Calculated properties

1. ordered La₂Ni₃AuSi₀.₅Ge₃.₅ (No. 121), under biaxial strain of +1% in the (001) plane: r2SCAN+rVV10 near-Fermi-level density of states (DOS, window half-width ≈ 0.4 eV) 0.529 states/eV per atom, E(ε) − E(0) 1.638 meV per atom, mean in-plane stress (negative in compression) 1.567 GPa
2. Co₃Mn₂Si (No. 194): PBEsol+SOC total magnetic moment per atom 1.7 Bohr magnetons per atom
3. 2H-niobium diselenide, +1% axial strain in the [112̄0] direction: HSE06+D3(BJ) near-Fermi-level density of states (DOS, window half-width ≈ 0.2 eV) 0.737 states/eV per atom, E(ε) − E(0) 0.684 meV per atom, uniaxial stress σ (positive in tension) 1.314 GPa
4. Ge₂NiY (No. 63), under biaxial strain of +2% in the (010) plane: DFT (r2SCAN) first-shell Ge bond distance (max.) 2.498 Å, relative change in the (010) interplanar spacing -2.180 %
5. GeO₄Zn₃ (No. 1): DFT (r2SCAN) (remark: doubtful: a label or description may not fit the structure that was computed) average Zn-site bond length (first coordination sphere) 1.968 Å
6. ordered ZnS₀.₅Se₀.₅ (No. 160), P = 3 GPa: DFT (PBEsol) computed smallest direct gap 1.574 eV
7. Br₆CaLi₂Mg (No. 146): hybrid DFT (HSE06) atomic volume 26 Å^3/atom
8. CuCdZn2O4 (P3m1): DFT (r2SCAN) total magnetic moment per atom 0.1 Bohr magnetons per atom